Computed values

Crystal & Symmetry & Method & Bulk modulus [GPa] \\
\hline
Ca2PdH4 & I4/mmm, #139 & HSE06 & 48 \\
CsCaAs & P4/nmm & BEEF-vdW & 18 \\